Calculations on Y2Sc3Ni2 in C2/m with r²SCAN yield a mean atomic volume of 22.2 A^3/atom.
Calculations on SrIrGa4 in Cmcm with r²SCAN yield a mean Sr Bader volume of 17.7 Å^3, a mean Ir Bader volume of 23.7 Å^3 and a mean Ga Bader volume of 18.9 Å^3.
Calculations on silver telluride (Ag3Te2) in Ibam, #72 with HSE06 yield a calculated fundamental gap including spin–orbit effects of 0.00 eV.
Calculations on sodium protactinium neptunium nitride (Na4Pa3NpN8) in R-3m, #166 with HSE06 yield a calculated electronic band gap of 2.18 eV.